Simulation summary

Cl on O's site next to N on O's site in β-Ga2O3 (C2/m) (charge +1, spin 1/2, on the O site with 3 Ga at a mean 1.91 Å and the O site with 3 Ga at a mean 1.87 Å, about C1 symmetry, nucleus: Ga with 1 N at 1.93 Å, 4 O at 1.93 to 2.12 Å and 1 Cl at 2.41 Å, 1.93 Å from the atom with the most spin) was studied in hybrid DFT (HSE06) (remark: the isotropic part lacks core polarization), where its gallium-69 hyperfine parameter along the principal axis of weakest coupling equals -123 MHz, its gallium-69 hyperfine parameter along the principal axis of second-strongest coupling equals -128 MHz and its gallium-69 hyperfine parameter along the principal axis of strongest coupling equals -130 MHz.

Within hybrid DFT (HSE06), the complex formed by Ca incorporated on the Ga sublattice and a Li interstitial defect in GaN (charge +1, spin 1/2, about Cs symmetry, nucleus: Ga with 4 N at 1.93 to 1.95 Å, 3.27 Å from the atom with the most spin) (remark: the isotropic part lacks core polarization) is found to have a gallium-69 hyperfine parameter along the principal axis of weakest coupling of -8.27 MHz, a gallium-69 hyperfine parameter along the principal axis of second-strongest coupling of -9.65 MHz and a gallium-69 hyperfine parameter along the principal axis of strongest coupling of -10.2 MHz.

Si on Ga's site next to Si on Ga's site in zinc-blende GaP (F-43m) (charge +1, spin 1/2, about C2v symmetry, nucleus: Ga with 4 P at 2.35 to 2.37 Å, 7.66 Å from the atom with the most spin, mean of 2 alike) was studied in hybrid DFT (HSE06) (remark: rough, as it's sensitive to the k-mesh; the isotropic part lacks core polarization), where its gallium-69 hyperfine parameter along the principal axis of weakest coupling equals 82.0 MHz, its gallium-69 hyperfine parameter along the principal axis of second-strongest coupling equals 83.1 MHz and its gallium-69 hyperfine parameter along the principal axis of strongest coupling equals 90.1 MHz.

Within hybrid DFT (HSE06), Cr incorporated on the Ga sublattice in GaAs (charge -1, spin 2, about Cs symmetry, nucleus: Ga with 4 As at 2.44 to 2.47 Å, 3.99 Å from the atom with the most spin, mean of 4 alike) (remark: the isotropic part lacks core polarization) is found to have a gallium-69 hyperfine parameter along the principal axis of weakest coupling of 20.0 MHz, a gallium-69 hyperfine parameter along the principal axis of second-strongest coupling of 20.3 MHz and a gallium-69 hyperfine parameter along the principal axis of strongest coupling of 21.7 MHz.